First-principles data

rhombohedral Ni4 O8 Sr1 in R-3m, Ge substitutional on O (Ge_O) (site 2 of 2), 1 in every 16 substituted / HSE06 hybrid DFT (remark: doubtful: the moment doesn't fit the electron count, so bands are partly filled on this k-mesh) / theoretical gap between filled and empty levels 0.000 eV / net spin moment of the cell 5 μB / largest spin moment on one atom 1.442 μB